Simulation summary

Calculations on RuO<sub>2</sub> [Pnma] (no spin) with r2SCAN yield a density of 6.39 g/cm³, a cohesive energy of 5.06 eV/atom and a states at Fermi level of 0.399 per eV per atom. Experiment gives RuO2 (P42/mnm) a cohesive energy of 5.02 eV per atom (heats of formation). Experiment gives RuO2 (rutile, P42/mnm) a density of 6.97 g/cm³.

With r2SCAN, we obtain for Mg<sub>2</sub>GaSi<sub>2</sub>N<sub>5</sub> [P2<sub>1</sub>] a density of 3.77 g/cm³, an energy above competing phases of 32 meV/atom and a cohesive energy of 5.15 eV/atom.

Calculations on Sc<sub>2</sub>Pt<sub>3</sub>Ga [P-3m1] with r2SCAN yield a density of 12.33 g/cm³, a cohesive energy of 5.76 eV/atom and a states at Fermi level of 0.47 per eV per atom.

With r2SCAN, we obtain for WRe<sub>3</sub>O<sub>8</sub> [P2] a density of 11.46 g/cm³, a cohesive energy of 6.20 eV/atom and a states at Fermi level of 0.17 per eV per atom.

With r2SCAN+rVV10, we obtain for ordered W<sub>0.5</sub>Mo<sub>0.5</sub>Cl<sub>3</sub> [P1] a density of 4.58 g/cm³, an energy above competing phases of 5 meV/atom and a cohesive energy of 3.93 eV/atom.

Calculations on KFeMo<sub>2</sub>O<sub>8</sub> [P-3m1] with r2SCAN+U yield a density of 3.48 g/cm³ and an energy above competing phases of -11 meV/atom. Experimentally, KFeMo2O8 (P-3c1) has a density of 3.36 g/cm³ (directly measured density).

With r2SCAN, we obtain for Th<sub>2</sub>Zn [I4/mcm] a density of 10.89 g/cm³, an energy above competing phases of -18 meV/atom, a cohesive energy of 4.62 eV/atom and a states at Fermi level of 0.92 per eV per atom.

With r2SCAN, we obtain for SnNb<sub>3</sub>Se<sub>3</sub> [P6<sub>3</sub>/m] a density of 7.02 g/cm³, an energy above competing phases of 296 meV/atom, a cohesive energy of 4.82 eV/atom and a states at Fermi level of 0.36 per eV per atom.

Calculations on MgFe<sub>2</sub>TeCl<sub>4</sub> [C2] with r2SCAN+U yield a density of 3.57 g/cm³ and an energy above competing phases of 62 meV/atom.

Calculations on Na<sub>2</sub>Ag<sub>3</sub>O<sub>4</sub> [C2/m] with r2SCAN yield a density of 5.38 g/cm³, a cohesive energy of 3.07 eV/atom and a states at Fermi level of 0.41 per eV per atom.

Calculations on NaNdS<sub>2</sub> [R-3m] with r2SCAN yield a density of 3.93 g/cm³ and an energy above competing phases of -88 meV/atom.

Calculations on CaCeTa2O8 [P2] (no spin) with r2SCAN yield a density of 7.33 g/cm³ and a cohesive energy of 7.09 eV/atom.

Calculations on Na<sub>7</sub>Bi<sub>2</sub> [Pn-3m] with PBE yield a density of 3.51 g/cm³, an energy above competing phases of 97 meV/atom, a cohesive energy of 1.65 eV/atom and a states at Fermi level of 0.33 per eV per atom.

Calculations on TlAgCd2S4 [P-42c] with r2SCAN+rVV10 yield a density of 5.49 g/cm³ and a cohesive energy of 3.04 eV/atom.

With r2SCAN, we obtain for La<sub>2</sub>GaGe<sub>2</sub> [Amm2] a density of 6.58 g/cm³, a cohesive energy of 4.57 eV/atom and a states at Fermi level of 0.45 per eV per atom.

Calculations on BaSrTaMoO<sub>6</sub> [F-43m] with r2SCAN+rVV10 yield a density of 7.44 g/cm³ and a cohesive energy of 6.60 eV/atom.

Calculations on BaU2S4 [I-42d] with PBE yield a density of 7.64 g/cm³, an energy above competing phases of 151 meV/atom, a cohesive energy of 5.33 eV/atom and a states at Fermi level of 1.47 per eV per atom.

With r2SCAN+rVV10, we obtain for RbCeTe<sub>2</sub> [R-3m] a density of 5.02 g/cm³, an energy above competing phases of -133 meV/atom and a cohesive energy of 4.21 eV/atom.

Calculations on Y<sub>6</sub>C<sub>2</sub>I<sub>7</sub> [C2/m] with r2SCAN+rVV10 yield a density of 5.46 g/cm³, an energy above competing phases of -13 meV/atom, a cohesive energy of 4.75 eV/atom and a states at Fermi level of 0.26 per eV per atom.

With r2SCAN, we obtain for GdRu<sub>2</sub>Si [Cmcm] a density of 8.95 g/cm³, an energy above competing phases of 40 meV/atom and a cohesive energy of 5.96 eV/atom.

With r2SCAN+U, we obtain for CoRh(BO<sub>3</sub>)<sub>2</sub> [R-3] (no spin) a density of 5.52 g/cm³.

Calculations on AgBiO<sub>2</sub> [P2<sub>1</sub>/m] with r2SCAN yield a density of 8.09 g/cm³ and a cohesive energy of 3.56 eV/atom.

With r2SCAN+rVV10, we obtain for Zn<sub>2</sub>BeMoN<sub>4</sub> [I-4] a density of 5.62 g/cm³, an energy above competing phases of 25 meV/atom and a cohesive energy of 4.62 eV/atom.

Calculations on Ba2LaCoO [C2/m] with r2SCAN yield a density of 4.81 g/cm³, a cohesive energy of 4.13 eV/atom and a states at Fermi level of 0.51 per eV per atom.